First-principles data

Compound, Space group, Functional, Result
NaCuCdSe2, P2/c, r²SCAN + spin-orbit coupling, VB spin splitting 0.00 meV; coefficient α of the SOC-induced valence-band spin splitting 0.00 eV Å; CB spin splitting 0.00 meV; conduction-band spin-splitting coefficient α 0.00 eV Å
Zr₂Ir₂BiAs, Pm, r²SCAN + spin-orbit coupling, VB spin splitting 0.00 meV; coefficient α of the SOC-induced valence-band spin splitting 0.14 eV Å; CB spin splitting 0.00 meV; conduction-band spin-splitting coefficient α 0.26 eV Å
ordered SrZr₀.₂Ti₀.₈O₃, R3̄m, r²SCAN + spin-orbit coupling, VB spin splitting 0.00 meV; coefficient α of the SOC-induced valence-band spin splitting 0.00 eV Å; CB spin splitting 0.00 meV; conduction-band spin-splitting coefficient α 0.00 eV Å
In(NO₃)₃, Cc, r²SCAN + spin-orbit coupling, VB spin splitting 0.00 meV; CB spin splitting 0.00 meV
ThVO₄F, C2/m, r²SCAN + spin-orbit coupling, VB spin splitting 0.00 meV; coefficient α of the SOC-induced valence-band spin splitting 0.00 eV Å; CB spin splitting 0.00 meV; conduction-band spin-splitting coefficient α 0.00 eV Å
Ru2Sb2O7, Fd-3m, r²SCAN + spin-orbit coupling, VB spin splitting 0.00 meV; coefficient α of the SOC-induced valence-band spin splitting 0.00 eV Å; CB spin splitting 0.00 meV; conduction-band spin-splitting coefficient α 0.00 eV Å
LaBi5O9, Cm, r²SCAN + spin-orbit coupling, VB spin splitting 4 meV; coefficient α of the SOC-induced valence-band spin splitting 0.06 eV Å; CB spin splitting 48 meV; conduction-band spin-splitting coefficient α 0.23 eV Å
LiCeCuP₂, P3m1, r²SCAN + spin-orbit coupling, VB spin splitting 11 meV; coefficient α of the SOC-induced valence-band spin splitting 0.17 eV Å; CB spin splitting 8 meV
BiOF, Pbcm, r²SCAN + spin-orbit coupling, VB spin splitting 0.00 meV; coefficient α of the SOC-induced valence-band spin splitting 0.00 eV Å; CB spin splitting 0.00 meV; conduction-band spin-splitting coefficient α 0.00 eV Å
MgHfIrAl, F-43m, r²SCAN + spin-orbit coupling, VB spin splitting 29 meV; coefficient α of the SOC-induced valence-band spin splitting 0.31 eV Å; CB spin splitting 0.00 meV
Pb2P2O7, P-1, r²SCAN + spin-orbit coupling, VB spin splitting 0.00 meV; coefficient α of the SOC-induced valence-band spin splitting 0.00 eV Å; CB spin splitting 0.00 meV; conduction-band spin-splitting coefficient α 0.00 eV Å
C₁₇H₁₇N₃O₂S, P2₁, r²SCAN + spin-orbit coupling, VB spin splitting 0.00 meV; CB spin splitting 0.00 meV
NaZrO(PO4), C2/c, r²SCAN + spin-orbit coupling, VB spin splitting 0.00 meV; coefficient α of the SOC-induced valence-band spin splitting 0.00 eV Å; CB spin splitting 0.00 meV; conduction-band spin-splitting coefficient α 0.00 eV Å
half-Heusler NbIrGe, -, r²SCAN + spin-orbit coupling, VB spin splitting 0.00 meV; CB spin splitting 0.00 meV
Li₂CdZrSe₄, P2/m, r²SCAN + spin-orbit coupling, VB spin splitting 0.00 meV; coefficient α of the SOC-induced valence-band spin splitting 0.00 eV Å; CB spin splitting 0.00 meV; conduction-band spin-splitting coefficient α 0.00 eV Å
Cs2PbI3Cl, Immm, r²SCAN + spin-orbit coupling, VB spin splitting 0.00 meV; coefficient α of the SOC-induced valence-band spin splitting 0.00 eV Å; CB spin splitting 0.00 meV; conduction-band spin-splitting coefficient α 0.00 eV Å
ZrTa(PO4)3, R3c, r²SCAN + spin-orbit coupling, VB spin splitting 0.00 meV; CB spin splitting 0.00 meV
TlIn5S6, P21/m, r²SCAN + spin-orbit coupling, VB spin splitting 0.00 meV; coefficient α of the SOC-induced valence-band spin splitting 0.00 eV Å; CB spin splitting 0.00 meV; conduction-band spin-splitting coefficient α 0.00 eV Å
Na2ZrF6, P21/c, r²SCAN + spin-orbit coupling, VB spin splitting 0.00 meV; coefficient α of the SOC-induced valence-band spin splitting 0.00 eV Å; CB spin splitting 0.00 meV; conduction-band spin-splitting coefficient α 0.00 eV Å
BeCN₂, Cm, r²SCAN + spin-orbit coupling, VB spin splitting 0.00 meV; CB spin splitting 0.00 meV
FrNbOBr₄, C2, r²SCAN + spin-orbit coupling, VB spin splitting 37 meV; coefficient α of the SOC-induced valence-band spin splitting 0.42 eV Å; CB spin splitting 16 meV
Rb₇O₂Cl₃, I4/mmm, r²SCAN + spin-orbit coupling, VB spin splitting 0.00 meV; coefficient α of the SOC-induced valence-band spin splitting 0.00 eV Å; CB spin splitting 0.00 meV; conduction-band spin-splitting coefficient α 0.00 eV Å
NaAg₂YBr₆, R3, r²SCAN + spin-orbit coupling, VB spin splitting 9 meV; coefficient α of the SOC-induced valence-band spin splitting 0.06 eV Å; CB spin splitting 0.00 meV
RbKAsH, Cm, r²SCAN + spin-orbit coupling, VB spin splitting 19 meV; CB spin splitting 0.00 meV; conduction-band spin-splitting coefficient α 0.07 eV Å